Within r2SCAN on HSE06 geometries, the O self-interstitial in corundum (aluminum(III) oxide) (charge +2, spin 1, about C1 symmetry, nucleus: O with 4 Al at 1.83 to 2.04 Å, 4.7 Å from the atom with the most spin) (remark: a lower, rearranged state exists; the ground state is unsure) is found to have a ¹⁷O NQCC of 2.11 MHz and an atomic spin population (Voronoi partitioning) of 0.046 electrons.